- V2MnFe (Fm-3m), no spin: r2SCAN meta-GGA K0 260 GPa
- W5Si3(110) [I4/mcm]/CuI(110) [F-43m] interface: r2SCAN+rVV10 (remark: this method failed a lab check: work of separation) work of separation (WoS) 1.45 J m-2
- FeP2(101) [Pnnm]/Bi2MoO6(110) [Pca2_1]: r2SCAN+rVV10 with HSE06 band edges valence-band edge of FeP2 above that of Bi2MoO6 1.83 eV, conduction-band edge of FeP2 above that of Bi2MoO6 0.399 eV
- Fe(110) [Im-3m]/Sc2Si2O7(010) [C2/m]: r2SCAN+rVV10 with HSE06 band edges (remark: this method failed a lab check: a barrier's change between two metals on one substrate) n-type barrier height 2.00 eV, p-type barrier height 4.38 eV
- ZnPdF6(01-12) [R-3]/Al2O3(01-12) [R-3c] interface: r2SCAN+rVV10 work of separation (WoS) 1.27 J m-2, shortest interfacial contact distance 1.81 Å, interface dipole potential step ΔV 2.30 eV
- Ag(111) [Fm-3m]/Li3P(10-10) [P6_3/mmc] interface: r2SCAN+rVV10 shortest interfacial contact distance 2.42 Å, interface dipole potential step ΔV 2.28 eV
- InGaAs2(112) [P-4m2] [zincblende (110)]/HgCdTe2(100) [P-4m2] [zincblende (110)]: r2SCAN+rVV10 with HSE06 band edges valence-band edge of InGaAs2 above that of HgCdTe2 0.303 eV, conduction-band edge of InGaAs2 above that of HgCdTe2 0.430 eV
- MoSe2(0001) [P6_3/mmc]/ZnCr2O4(111) [Fd-3m] interface: r2SCAN+rVV10 work of separation (WoS) 0.301 J m-2, shortest interfacial contact distance 2.62 Å, interface dipole potential step ΔV -0.386 eV
- MgBr2(0001) [P-3m1]/NaErS2(0001) [R-3m] interface: r2SCAN+rVV10 work of separation (WoS) 0.241 J m-2, shortest interfacial contact distance 3.21 Å, interface dipole potential step ΔV 0.226 eV
- ZrSiO4(100) [I4_1/amd]/Na3OCl(110) [Pm-3m] interface: r2SCAN+rVV10 work of separation (WoS) 0.552 J m-2, shortest interfacial contact distance 2.13 Å, interface dipole potential step ΔV 1.09 eV
- CuGaSe2(101) [I-42d]/CuInSe2(101) [I-42d] interface: r2SCAN+rVV10 work of separation (WoS) 1.17 J m-2, shortest interfacial contact distance 2.42 Å, interface dipole potential step ΔV -0.120 eV
- F-43m CdS(110) on I-42d CuInSe2(110): r2SCAN+rVV10 work of separation (WoS) 1.11 J m-2, shortest interfacial contact distance 2.25 Å, interface dipole potential step ΔV 0.00251 eV
- Sr2Cd2SbAsF2 (Pmma): r2SCAN+rVV10 shear elastic modulus 27 GPa, modulus of elasticity 68 GPa
- ZnO(10-10) [P6_3mc]/ZnPtF6(01-12) [R-3]: r2SCAN+rVV10 with HSE06 band edges valence-band edge of ZnO above that of ZnPtF6 1.19 eV, conduction-band edge of ZnO above that of ZnPtF6 -0.553 eV
- TbHg(100) [Pm-3m]/BaSnO3(100) [Pm-3m]: r2SCAN+rVV10 with HSE06 band edges (remark: this method failed a lab check: a barrier's change between two metals on one substrate; 4f levels left out) n-type barrier height -0.966 eV, p-type barrier height 3.55 eV
- I4/mmm In(101) on I41/a NbO2(100): r2SCAN+rVV10 with HSE06 band edges (remark: this method failed a lab check: a barrier's change between two metals on one substrate) n-type barrier height 0.411 eV, p-type barrier height 1.11 eV
- (221)-oriented intermetallic Ti6IrGa surface (Pm-3): DFT (PBEsol) electron work function 3.7 eV
- CaSe(100) [Fm-3m]/RbHoSe2(0001) [R-3m] interface: r2SCAN+rVV10 work of separation (WoS) 0.156 J m-2, shortest interfacial contact distance 3.60 Å, interface dipole potential step ΔV 0.492 eV
- YOF(0001) [R-3m]/La2O3(0001) [P-3m1]: r2SCAN+rVV10 with HSE06 band edges valence-band edge of YOF above that of La2O3 0.312 eV, conduction-band edge of YOF above that of La2O3 1.70 eV
- NaI(110) [Fm-3m]/P(010) [Cmce], fit 2: r2SCAN+rVV10 with HSE06 band edges valence-band edge of NaI above that of P -1.23 eV, conduction-band edge of NaI above that of P 2.85 eV
- (021)-oriented intermetallic ZrNi2RuBe2 surface (Cmmm), spin polarisation off: r2SCAN meta-GGA surface energy γ 2.6 J m-2
- P-4m2 CdZnTe2(100) [zincblende (110)] on F-43m BP(110): r2SCAN+rVV10 with HSE06 band edges valence-band edge of CdZnTe2 above that of BP -0.134 eV, conduction-band edge of CdZnTe2 above that of BP -0.555 eV
- B6As(10-11) [R-3m]/PbS(110) [Fm-3m]: r2SCAN+rVV10 with HSE06 band edges valence-band edge of B6As above that of PbS -1.59 eV, conduction-band edge of B6As above that of PbS 1.36 eV
- Au(111)–TeO2(101) interface: r2SCAN+rVV10 with HSE06 band edges n-type barrier height 1.82 eV
- Ba3O2Te (I4/mmm): r2SCAN meta-GGA volume 29 A^3/atom
- LaRuGeF (P4/nmm): r2SCAN meta-GGA formation energy from the elements -2.0 eV/atom
- CaO(100) [Fm-3m]/ScTaO4(11-1) [P2/c] interface: r2SCAN+rVV10 work of separation (WoS) 1.12 J m-2, shortest interfacial contact distance 1.97 Å, interface dipole potential step ΔV -2.42 eV
- GaSb/AlSb, (110) orientation, at the in-plane lattice constant of In0.25Al0.75Sb: HSE06+SOC conduction-band edge of AlSb above that of GaSb 0.809 eV, valence-band edge of GaSb above that of AlSb 0.493 eV, calculated energy gap of GaSb 0.173 eV, calculated energy gap of AlSb 1.48 eV [measured: the interface of GaSb with AlSb: conduction band offset = 0.487 eV (AlSb's edge is the higher, 300 K), valence band offset = 0.4 eV (in size)]
- Co2FeAl(100) [Fm-3m]/KMgF3(100) [Pm-3m] interface: r2SCAN+rVV10 (remark: this method failed a lab check: work of separation) work of separation (WoS) 1.11 J m-2
- InAs1−xSbx (x = 0.125)/In0.25Al0.75As0.75Sb0.25, (001) orientation, at the in-plane lattice constant of InAs: HSE06+SOC conduction-band edge of In0.25Al0.75As0.75Sb0.25 above that of InAs0.875Sb0.125 0.975 eV, valence-band edge of InAs0.875Sb0.125 above that of In0.25Al0.75As0.75Sb0.25 0.122 eV, calculated energy gap of InAs0.875Sb0.125 0.136 eV, calculated energy gap of In0.25Al0.75As0.75Sb0.25 1.23 eV
- NdMg3Pt2 (P6/mmm): r2SCAN meta-GGA volume 20 A^3/atom
- Ni(001)–BeO(10−10) interface: r2SCAN+rVV10 (remark: this method failed a lab check: a work of adhesion's change between two substrates) interfacial cleavage energy 1.11 J m-2, Wad (capped at 2γ_metal) 1.11 J m-2, Young–Dupré contact angle 128 ° [measured: Ni on BeO: work of adhesion = 0.187 J/m² (liquid metal, hydrogen atmosphere, contact angle)]